DFT results

Q: What does RPBE//rev-vdW-DF2 give for the reaction Mo(acac)3* → Mo(acac)2* + acac* on Mo(110) precovered with 3.4 C2H5 per nm² (1.75 nm² cell, acac: acetylacetonate) (remark: the reactant is unbound in this method, so this means little; the top lies below the separated reactants or products)?
A: The E_a from the adsorbed reactant is -0.38 eV.

Q: What does optB88-vdW//rev-vdW-DF2 give for the reaction Rh(EtCp)(chd)* → Rh(chd)* + (EtCp)* on Rh(211) (chd: 1,3-cyclohexadiene) (remark: the same calculation in rev-vdW-DF2 missed its lab check; an adsorbate's ring lies on the surface, and has nearly left its metal; DFT didn't follow the whole path; the saddle is mainly another motion than the bond's breaking)?
A: The E_a from the adsorbed reactant is 0.09 eV.

Q: What does RPBE//rev-vdW-DF2 give for N2H4(ads) → 2 NH2(ads) on Ru(0001) with 11.8 preadsorbed F atoms per nm² (simulation cell of 1.02 nm² in the surface plane)?
A: The E_a from the adsorbed reactant is 1.69 eV, the reverse reaction barrier with respect to separately adsorbed products is 1.06 eV and the E_TS(covered) − E_TS(clean), both relative to the gas phase is 0.38 eV.

Task: estimate the r²SCAN+rVV10//rev-vdW-DF2 result for the reaction Ni(CH2CHCH2)(Cp)* → Ni(CH2CHCH)(Cp)* + H* on Ni/Si-terminated NiSi(111) precovered with 2.6 N(CH3)2 per nm² (1.16 nm² cell) (remark: the same calculation in rev-vdW-DF2 missed its lab check on clean surfaces' barriers; the layer rearranges into a higher form than its reference, and a lower one may exist; the barrier may be too low, as DFT didn't follow the whole path).
Answer: E_a from the adsorbed reactant 1.28 eV